Computed values

ordered LiCl0.5Br0.5 in R-3m, neutral point defect Br(Cl), 28-atom cell, from the pure elements | PBE | formation energy: 0.47 eV
hexagonal lanthanum trichloride, neutral point defect O(i), 24-atom cell, La-rich | rev-vdW-DF2 (remark: doubtful: it includes the strain energy of another functional's geometry) | formation energy: 0.42 eV
Li2MgPb in Fm-3m, neutral point defect V(Pb), 32-atom cell, from the pure elements | PBEsol (remark: doubtful) | formation energy: 1.84 eV
Ti3MoAl8 in Imm2, neutral O interstitial, 24-atom cell, from the pure elements | PBE (remark: doubtful: it includes the strain energy of another functional's geometry) | formation energy: -2.14 eV